Calculated properties

| formula | system | functional | remark | ΔE$_{des}$ of the etch product [eV] |
|---|---|---|---|---|
| (0001) surface of fluorinated α-Al$_{2}$O$_{3}$, 15.3 F atoms/nm² | reaction Al(OCH3)* + 2 F* → Al vacancy + AlF2(OCH3)(g) at a top Al atom (originally bonded to 3 O and 3 F), 1.37 nm² supercell | ωB97M-V//r2SCAN+rVV10 | not checked against measurements | 5.05 |
| amorphous AlF$_{3}$ model | reaction AlI3* → Al vacancy + AlI3(g) at a top Al atom (originally bonded to 5 F), 1.39 nm² supercell | RPBE//r2SCAN+rVV10 | not checked against measurements; a state may be metastable; one site of one small amorphous model | 0.89 |